DFT results

r2SCAN-D4/SMD//B3LYP-D4 predicts that the aqueous hydrolysis of the Si-O bond of Si(NHSiH$_{3}$)(OSiH$_{3}$)(OH)-OSiH$_{3}$ (SiON cluster model) assisted by H$_{3}$PO$_{4}$ (1 M etchant, 3 more waters treated explicitly, associative channel) (remark: this method missed its lab check) has a Δ‡G at 25 °C (greatest increase from the reactants or any preceding local minimum) of 77.1 kJ/mol and a decadic logarithm of the Eyring–Polanyi rate per bond in s⁻¹ at 25 °C with etchant at 1 mol dm⁻³ of -0.7.

r²SCAN predicts that Cd-doped tetragonal (P42/nmc) Hf$_{0.5}$Zr$_{0.5}$O$_{2}$ with Cd on 3.12% of cation sites and compensating vacancies on 1.56% of O sites (relaxed lattice parameters and positions (zero stress), one Zr$_{16}$Hf$_{15}$CdO$_{63}$ SQS, no configurational averaging) (remark: not checked against measurements) has a shortest cell edge in the pseudocubic setting of 5.085 Å, a second-longest pseudocubic lattice parameter of 5.086 Å and a longest edge of the pseudocubic cell of 5.207 Å.